Simulation summary

An atomically thin sheet of InTe (indium(II) telluride) (R3m) (thickness of 3 layers) was studied in r2SCAN+D3(BJ) (remark: doubtful), where its E_vac − E_VBM equals 5.1 eV.

Within r2SCAN, monoclinic aluminium niobate(100) surface (C2/m) (5.8 Å thick film) is found to have an electron affinity χ of 3.8 eV.